First-principles data

| Crystal | Symmetry | System | Theory | Calculated E_gap [eV] | measured |
|---|---|---|---|---|---|
| (SOF2)(CSF4) | P1 | - | HSE06 | 4.66 | - |
| Hg1 Te1 | R-3m, No. 166 | - | r²SCAN+D4 | 0.00 | Hg1 Te1 (phase not stated): band gap 0.0 eV (zero-gap material) |
| Si2H6Te | P-1 | - | r²SCAN+D4 | 3.22 | - |
| Cu3 S2 Tl1 | P6_3/mmc, No. 194 | - | DD-r²SCANH with spin-orbit coupling | 2.31 | - |
| Fe1 Li4 N2 | Immm, No. 71 | - | HSE06 | 0.00 | - |
| Cd1 P2 Sr2 | Cmc2_1, No. 36 | - | HSE06 | 1.61 | - |
| Be1 C1 O3 | P3_121, No. 152 | - | HSE06 | 8.05 | - |
| Cl1 Hg3 Na1 O3 | R-3, No. 148 | - | r²SCAN+rVV10 | 2.09 | - |
| Mn2 Sb2 Sr3 Te2 | R-3m, No. 166 | - | r2SCAN | 0.66 | - |
| Cr1 O6 W2 | P4_2/mnm, No. 136 | - | r²SCAN+U | 0.65 | - |
| Ag1 Ba1 F1 Se1 | P4/nmm, No. 129 | - | HSE06 | 2.33 | - |
| F6 Mg1 Si1 | R-3, No. 148 | start: r²SCAN | GW (G0W0@r²SCAN) | 13.75 | - |